## NiCo (Pmma), (001) surface plane
r2SCAN meta-GGA results
work function: 4.82 eV